PET-OMAD-S (machine-learned potential) run on Ge1 O6 Si2 [C2, monoclinic] finished: cell volume per atom = 13.1 Å^3/atom
DFT-PBE run on O8 Ti1 V1 W2 [Pmmm, orthorhombic], ε_biax = -1.5% in the (001) plane (remark: doubtful) finished: cell volume per atom = 10.6 Å^3/atom
PBE+D3(BJ) run on AuBiS2 [P3m1] finished: cell volume per atom = 26.3 Å^3/atom
PET-OMat-S (machine-learned potential) run on Dy2 Ir1 Ni1 [Fm-3m, cubic] finished: cell volume per atom = 19.7 Å^3/atom